r2SCAN on r2SCAN+rVV10 geometries run on a free-standing (100) film of 6 cation layers cut from polar orthorhombic (Pca21) Hf0.5Zr0.5O2, polar axis c, Hf and Zr in alternate planes, 1×2 cell, bare, doped with 1 Ta for Hf and 1 N for O per 51 Å² cell, dopants in the outermost cation layer at the face with the lower vacuum level before doping (remark: not checked against measurements; the doped film is only metastable) finished: dissolution energy of monoclinic TaON in the host, releasing monoclinic HfO₂ = -0.204 eV per Ta, vacuum-level offset relative to its undoped value (high-E_vac face minus low-E_vac face, labelled prior to doping) = 0.25 eV